{"compound": "methylated amorphous SiO2 (a model of SiOCH), with 2.8 Si-CH3 and 1.4 OH per nm²", "system": "reaction Ru(tmm)(CO)3 → Ru(tmm)(CO)2* + CO (Ru(tmm)(CO)3 = tricarbonyl(trimethylenemethane)ruthenium) at a full inhibitor layer of HCOOH (bound by HCOOH + OH* → CHO2* + H2O; 1.4 per nm²), less one molecule per cell,, 1.45 nm² cell, gas at 10 Pa", "method": "transition-state theory on HSE06-D3(BJ)//r²SCAN+rVV10", "remark": "not checked against measurements; one patch of a glass that a learned potential made; the slab may have a lower form; with estimated vibrations", "E_a for desorption of the gaseous product (Arrhenius, 250 °C) [eV]": 0.24, "decadic logarithm of the rate constant for release of the gaseous product from the surface in s⁻¹ at 250 °C": 11.7}